compound  space group  functional  ratio of POP to total scattering rate for electrons in the pristine crystal at T = 600 K [%]  thermoelectric power factor (PF) anisotropy ratio, best/worst axis, with electron doping optimised for the best axis (AMSET, T = 600 K)  maximum n-type power factor along the best axis at 600 K (AMSET) [μW/(cm K²)]  electrical conductivity at an electron concentration of 10¹⁹ cm⁻³ and 600 K (AMSET) [S/cm]  electron drift mobility μ computed using AMSET at a carrier density of 10¹⁹ cm⁻³ and 600 K [cm²/(V s)]
CaZn₂P₂  P3̄m1  AMSET without the carriers' screening of phonons (r2SCAN's bands fitted to HSE06's, with spin-orbit coupling)  90  10.5  42.0  65  40
Cu₂ZnGeSe₂S₂  C2  AMSET without the carriers' screening of phonons (r2SCAN's bands fitted to HSE06's, with spin-orbit coupling)  93  1.2  12.9  232  145
MgCdSe₂  P4̄m2  AMSET without the carriers' screening of phonons (r2SCAN's bands fitted to HSE06's, with spin-orbit coupling)  97  1.1  3.3  98  61
HfH₂S  R3m  AMSET without the carriers' screening of phonons (r2SCAN's bands fitted to HSE06's, with spin-orbit coupling)  71  2.1  49.4  83  52